a learned potential, quasi-harmonic to first order, on a structure that the potential relaxed and DFT didn't run on Gd3Co7Ni2B6 (space group Cmmm) finished: direction-averaged linear CTE at 300 K (MLIP) = 8.6 ppm/K, linear thermal expansivity α averaged over 300–1000 K with a machine-learned force field = 9.9 ppm/K, average Grüneisen parameter at 300 K from a machine-learning potential = 1.57, (∂P/∂T)_V at 300 K from a machine-learned interatomic potential = 4.96 MPa/K, linear thermal expansion coefficient along the a axis at 300 K from a machine-learning potential = 5.5 ppm/K, coefficient of thermal expansion in the b direction at 300 K calculated with a machine learning interatomic potential = 7.0 ppm/K
r2SCAN meta-GGA run on Mg2Pd6B (magnesium palladium boride) (space group Fm-3m, no. 225) finished: crystallographic density D_x = 8.87 g/cm^3, energy relative to competing phases = -114 meV per atom, cohesive energy (E_coh) = 4.40 eV per atom, electronic density of states at the Fermi level N(E_F) = 0.25 per eV per atom
r2SCAN meta-GGA run on Ba2ThMn2As4 (space group C2/m) finished: net spin moment = 0.00 μB per atom
r2SCAN meta-GGA run on ordered KNa1.5Li0.5Sb (space group P-4m2, no. 115) finished: ΔH_f = -0.59 eV per atom
HSE06 hybrid DFT run on BaRaN2H2 (space group I41md, no. 109) finished: theoretical direct band gap = 2.27 eV, theoretical fundamental gap including spin–orbit effects = 2.09 eV
a learned potential, harmonic, on a structure that the potential relaxed and DFT didn't run on PdBeSi3 (space group P3m1) finished: lowest Γ-point optical phonon frequency from a machine-learned potential (negative if imaginary) = 49 cm^-1, highest Γ-point phonon frequency without LO-TO splitting (machine-learning potential) = 539 cm^-1, lowest vibrational wavenumber among modes that double the unit cell (machine-learned force field, negative when imaginary) = -23 cm^-1, largest imaginary phonon frequency from a machine-learning potential (given as negative, 0 if none) = -23 cm^-1, maximum phonon frequency (machine-learning potential) = 552 cm^-1
GLLB-SC run on BaNb2WSe6 (barium niobium tungsten selenide) (space group P-62m, no. 189) finished: theoretical energy gap at the GLLB-SC level = 1.61 eV
a learned potential, at 300 K with vibrations, on a structure that the potential relaxed and DFT didn't run on Tm2Cd6Zn (space group C2/m) finished: volume at 300 K from a machine-learned potential including vibrational effects = 21.64 Å^3/atom